DFT results

formula & space group & case & theory & electron band mass [m0] \\
\hline
monoclinic InAl$_2$Ga$_2$BP$_6$ & Cm & - & r2SCAN meta-GGA & 0.23 \\
BeZn4Se3Te2 & Imm2 & - & r²SCAN+SOC & 0.14 \\
monoclinic La$_5$NO$_2$Se$_4$ & C2/m & - & DFT (PBEsol) & 1.24 \\
Sn3ZnO4 & Amm2 & sheet, 3 layers & rVV10 & 0.52 \\